Calculated properties

With r2SCAN, we obtain for a free-standing 1.22 nm thick (100) film of PtAl (P213, #198) (10 atomic layers, both surfaces ending in Al/Pt, truncated 0.92 Å above the next Al/Pt layer, ordered top-side H adsorbate layer, 4.2 × 10¹⁴ atoms/cm²) a H height above the topmost atom of the film of 1.52 Å and a shortest H–Pt adsorbate–substrate distance of 1.60 Å.

With r2SCAN, we obtain for a free-standing 1.17 nm thick (001) film of TaAs (I41md, #109) (thickness: 8 atomic layers, termination: asymmetric (Ta on top), adsorbate: H (ordered, top side only), coverage: 8.4 atoms/nm²) a H height above the topmost atom of the film of 1.15 Å and a shortest H–Ta adsorbate–substrate distance of 2.07 Å.